Computed values

Formula & Space group & Case & Functional & Remark & Result \\
\hline
trigonal TaNbCN & P3m1 & m/n superlattice, m = 2, n = 2 & SevenNet-0 (machine-learned potential) & - & volume 11 Å³ per atom \\
trigonal LN & - & - & DFT (PBE) & doubtful & mean electron effective mass 1.42 electron masses \\
tungsten disulphide & - & two-dimensional crystal & r2SCAN+rVV10 & - & electron affinity 3.8 eV \\
orthorhombic Ge2N2O & Cmc21 & - & DFT (PBEsol) & - & mean electron effective mass 0.33 electron masses \\
Al2GeI2 & - & sheet, two layers, parallel, I over Ge & DFT-LDA & - & work function 4.8 eV \\
In2SeS & - & two-dimensional crystal & PBE+D3(BJ) & doubtful & ionization potential 6.3 eV \\
SnSb2Se2Te2 & - & two-dimensional crystal & HSE06@PBE & doubtful & electron affinity 4.5 eV \\
TiGeO4 & I-4m2 & 1 + 1 superlattice & DFT-LDA & - & volume 11 Å³ per atom \\
SnSb2Te4 & - & two-dimensional crystal & DFT (PBE) & - & electron affinity 4.2 eV \\
monoclinic WSSe & Cm & - & PBE+D3(BJ) & - & volume 19 Å³ per atom \\
monoclinic VSnS4 & P2/m & - & PBE+D3(BJ) & - & formation energy -0.6 eV per atom \\
cubic Cu3RhN & Pm-3m & - & DFT (PBE) & - & volume 12 Å³ per atom \\
MoSeTe & - & two-dimensional crystal, 2L, θ = 0°, Te-over-hollow registry & r2SCAN meta-GGA & doubtful & electron affinity 4.9 eV \\
MoSSe & - & two-dimensional crystal, bilayer, parallel stacking, Se over Mo & PBE+D3(BJ) & - & binding energy of the two layers 0.512 J/m² \\
orthorhombic Co2Pt3Ni3 & Pmmm & - & DFT (PBEsol) & - & density of states within about 0.4 eV of the Fermi level 1.367 states/eV per atom; spin polarisation near the Fermi level -54.71 %; largest spin moment on one atom 1.821 μB \\
Y2Al2SiGe & Amm2 & 1 + 1 superlattice & DFT (PBE) & - & volume 20 Å³ per atom \\
CdMgO2 & P-4m2 & - & BLYP & doubtful: it includes the strain energy of another functional's geometry & formation energy -2.0 eV per atom \\
orthorhombic TiCoSi & Pnma & - & DFT (PBE) & doubtful: it includes the strain energy of another functional's geometry & formation energy -0.8 eV per atom \\
hexagonal LaYSc2O6 & P-6m2 & m/n superlattice, m = 2, n = 2 & MACE-MPA-0 (machine-learned potential) & - & formation energy -3.6 eV per atom \\
monoclinic Ni2Pd2SiGe3 & Pm & m/n superlattice, m = 1, n = 1 & PET-OMat-S (machine-learned potential) & - & shear modulus (Hill average) 45.42 GPa; Young's modulus (Hill average) 122.1 GPa; highest zone-centre vibration of the computed cell 346.7 cm⁻¹; Poisson's ratio (Hill average) 0.344; longitudinal speed of sound in a polycrystal 4.859 km/s; transverse speed of sound in a polycrystal 2.371 km/s \\
platinum(IV) oxide & - & two-dimensional crystal & DFT-LDA & - & electron affinity 5.3 eV \\
rhombohedral Zr3CN & R3m & - & DFT-LDA & - & volume 14 Å³ per atom \\
InSbSe2Te & - & sheet, two layers, parallel, Te over In & RPBE+D3 & doubtful & electron affinity 5.5 eV \\
monoclinic Al3Ga3P2As2Sb2 & Pc & m/n superlattice, m = 2, n = 2 & DFT (PBEsol) & - & volume 24 Å³ per atom \\